Simulation summary

rev-vdW-DF2 gives Hf(NH2)Cp adsorbed on Hf/N-terminated HfN(100) an internal Hf-N bond length of the adsorbate of 2.18 Å.